Calculated properties

Cu2SrTe2 (I4/mmm) by DFT (PBEsol) (remark: doubtful: the gap is so narrow that the bands may be inverted) → me* 0.21 m₀
InRhNbLi (F-43m) by DFT (PBEsol) → me* 0.31 m₀
BiNa2Cs (Fm-3m) by DFT (r2SCAN) → me* 0.07 m₀
ZrSi3C4 (R3m) by r2SCAN+rVV10 → me* 0.60 m₀
CsKTlTaSe4 (I222) by mTASK → me* 1.71 m₀
ordered Ba0.5Ca0.5S2 (P2/c) by r2SCAN+rVV10 → me* 0.70 m₀
Al8CdCaO14 (C2) by mBEEF → me* 0.51 m₀
CuAuNa2Se2 (C2/m) by DFT (LDA) (remark: doubtful: the gap is so narrow that the bands may be inverted) → me* 0.26 m₀
ScLaNa2SeS3 (Pm) by DFT (r2SCAN) (remark: doubtful) → me* 0.73 m₀
B3PAsSb (P3m1) by DFT (PBEsol) → me* 0.31 m₀
PbWO5 (Cm) by DFT (r2SCAN) → me* 0.46 m₀
Pb3MgS3Se (R3m) by BEEF-vdW → me* 0.29 m₀
CaLi4Sb2 (R-3m) by DFT (r2SCAN) → me* 0.38 m₀
TiSiC2 (P3m1) by DFT (r2SCAN) (remark: doubtful) → me* 0.30 m₀
B2PN (R3m) by DFT (r2SCAN) → me* 0.40 m₀
TiLiNO (Pmmn) by hybrid DFT (HSE06) (remark: doubtful) → me* 1.00 m₀
HfSn2Se6 (C2/m) by r2SCAN+rVV10 → me* 0.62 m₀
B6NP5 (P3m1) by DFT (PBEsol) → me* 0.37 m₀
Ag3As11 (Cm) by DFT (r2SCAN) → me* 0.21 m₀
RbSnInBr4Cl2 (C2) by HISS → me* 0.86 m₀
AlAuSe2 (P4_2/m) by DFT (r2SCAN) → me* 0.55 m₀
PdRb2SSe (Imm2) by DFT (LDA) → me* 0.67 m₀
Cd4HgSTe4 (R3m) by HSEsol → me* 0.08 m₀
Zn2Be2S3Se (Pm) by WC → me* 0.26 m₀